{"formula": "amorphous SiO2 with 4.1 OH per nm²", "case": "etch step (*O)3SiF + H2S(g) → (*O)2SiF(SH) + *OH (H2S breaking the Si-O back bond), at the Si that starts bonded to F at 1.58, O at 1.60, O at 1.61 and O at 1.63 Å, whose 1.63 Å bond breaks, 1.45 nm² cell", "xc": "HSE06-D3(BJ)//r2SCAN+rVV10", "remark": "not checked against measurements; one patch of a glass that a learned potential made; one site of one small amorphous model; the reference surface relaxed to a lower form; the surface is metastable, as it has a lower form", "adsorption energy before reaction (negative if bound) [eV]": -0.47, "reaction energy (from the separated reactants to the product) [eV]": -0.46}
{"formula": "H/Si(001)-(2×1), H-covered everywhere but the reaction site", "case": "reaction Si3H8(g) → Si2H5* + SiH3* (dissociative adsorption) at the two atoms of one dimer (bare Si and bare Si), surface supercell of 2.36 nm²", "xc": "HSE06-D3(BJ)//r2SCAN+rVV10", "remark": "not checked against measurements", "adsorption energy before reaction (negative if bound) [eV]": -0.89, "reaction energy (from the separated reactants to the product) [eV]": -3.04}
{"formula": "H/Si(001)-(2×1), H-covered everywhere but the reaction site", "case": "reaction GeCl4(g) → GeCl3* + Cl* (dissociative adsorption) at neighbouring atoms of two dimers in one row (bare Ge and bare Ge), surface supercell of 2.36 nm²", "xc": "rev-vdW-DF2//r2SCAN+rVV10", "remark": "not checked against measurements", "adsorption energy before reaction (negative if bound) [eV]": -0.38, "reaction energy (from the separated reactants to the product) [eV]": -2.63}
{"formula": "otherwise H-saturated Ge(110)", "case": "reaction Si4H10(g) → Si2H5* + Si2H5* (dissociative adsorption) at two bonded surface atoms (bare Ge and bare Ge), surface supercell of 1.36 nm²", "xc": "HSE06-D3(BJ)//r2SCAN+rVV10 with a ωB97M-V cluster correction", "remark": "not checked against measurements", "adsorption energy before reaction (negative if bound) [eV]": -0.80, "reaction energy (from the separated reactants to the product) [eV]": -2.35}